Simulation summary

Crystal	Symmetry	Case	Functional	Remark	Result
first transition state in the aqueous cleavage of the Si-N bond of Si(NH2)2F-NHSiH3 (a cluster model of silicon nitride) by acetic acid	-	3 further explicit waters, etchant at 1 mol/L, associative path; at this point: Si-O forms	B3LYP-D4/C-PCM	-	Si–N(leaving group) distance 1.696 Å; imaginary frequency (absolute value) 118 1/cm; bond-forming Si–O distance 2.377 Å; angle between the incoming and leaving groups at the reaction center 83 degrees
bare Ge(001)-(2×1) surface, biaxial strain +1.5%	-	reaction PH3(g) → PH2* + H* (dissociative adsorption) at the two atoms of one dimer (bare Ge and bare Ge), 2.64 nm² simulation cell	rev-vdW-DF2//r²SCAN+rVV10	not checked against measurements	E_ads before reaction (negative = bound) -0.83 eV; E(product) − E(separated reactants) -1.21 eV
decomposition of surface-bound RuOF to surface-bound RuO and F on Ru(0001) with 13.8 coadsorbed Zn atoms per nm²	-	periodic surface cell of 1.02 square nanometres	r²SCAN+rVV10//rev-vdW-DF2	this method puts whole depositions too far uphill; the surface itself rearranges	Δ_rE for separately adsorbed species -0.46 eV
the (30-32) twin boundary in WC-type WC	-	-	PBEsol + Landauer transport	the same calculation in r2SCAN missed its lab check on pure metals' clean boundaries	RA product 8.17 fΩ m²; mean electron reflectance 71.5 %; Landauer conductance per unit area 0.08749 ×10¹⁵ S/m²
amorphous HfO2 surface bearing 6.7 OH groups per nm²	-	(diethylamino)trimethylsilane adsorbed, 1.19 nm² periodic slab model	rev-vdW-DF2//r²SCAN+rVV10	not checked against measurements; one patch of a glass that a learned potential made	molecular adsorption energy, E(surface + molecule) − E(surface) − E(molecule) -0.92 eV
Ga2O3 in the amorphous state	-	Ga atom (bonded to 5 O; to 4 O without the defect; 3.42 Å from the defect) at an O vacancy holding one H (charge +1; as H on metal; the missing O was bonded to 3 Ga; nearest metals Ga at 1.8 Å, Ga at 2.0 Å, Ga at 2.3 Å, Ga at 3.1 Å and Ga at 3.2 Å)	r²SCAN	not checked against measurements; a learned potential made the glass; without the cell's charged background, about 0.2 eV higher per unit of positive charge; with the core hole its sign may differ	Ga 1s BE shift (initial state only) vs. mean Ga BE of the defect-free film 0.33 eV; Ga 1s binding energy shift without final-state effects, relative to the same atom in the absence of the defect -0.34 eV
CHCHCC adsorbed on Si-terminated PtSi(011) (axes b < a < c)	-	-	optB88-vdW//rev-vdW-DF2	the same calculation in rev-vdW-DF2 missed its lab check	formation energy referenced to gas-phase CH4 and H2 5.59 eV
amorphous In-Ga oxide (In:Ga = 1:2)	-	O atom (bonded to 1 In and 2 Ga; 3.08 Å from the defect) at an O vacancy (charge +2; the missing O was bonded to 1 In and 2 Ga; nearest metals Ga at 1.7 Å, Ga at 1.9 Å, In at 2.2 Å, In at 3.2 Å and Ga at 3.5 Å)	HSE06 on r²SCAN geometries	such values missed their lab check; a learned potential made the glass	¹⁷O C_Q 5.16 MHz
the fcc Cu(001) / 3.5 O atoms per nm² / fcc Cu(001) junction	-	listed from the bottom up, close-packed rows parallel	LAK + Landauer transport	the same calculation in r2SCAN missed its lab check on sharp joins of pure metals; an idealized interface	RA product 0.501 fΩ m²; mean electron reflectance 35.7 %; Landauer conductance per unit area 0.7126 ×10¹⁵ S/m²
gallium(III) nitride	F-43m	coherent twin interface on the (111) plane, rotation-type twin	PBEsol on r²SCAN geometries	not checked against measurements	fault energy per unit area -23.9 mJ/m²
In2O3 in the amorphous state	-	O atom (bonded to 4 In; 2.95 Å from the defect) (the lower in shift of 2 such) at interstitial H (charge -1; as H on metal; nearest metals In at 1.8 Å, In at 1.9 Å, In at 2.8 Å, In at 2.9 Å and In at 3.5 Å)	r²SCAN	not checked against measurements; a learned potential made the glass; usually not the lowest form at this charge; without the cell's charged background, about 0.2 eV higher per unit of positive charge; with the core hole its sign may differ	O 1s BE shift (initial state only) vs. mean O BE of the defect-free film 0.02 eV; O 1s binding energy shift without final-state effects, relative to the same atom in the absence of the defect 0.05 eV
MFM capacitor at 0 V (ferroelectric: tetragonal P4mm PbTiO3 (001), both electrodes: Ag (001))	-	17 cation planes thick, ending in PbO, fcc Ag strained to fit the film, abrupt single-domain model	RPBE on r²SCAN+rVV10 geometries	not checked against measurements; the electrode is strained by up to 5.0%; sensitive to the k-mesh; a band edge is near the Fermi level in r2SCAN+rVV10, so carriers may spill into the film	out-of-plane electric field in the film (negative when opposite to the polarization) -4.2 MV/cm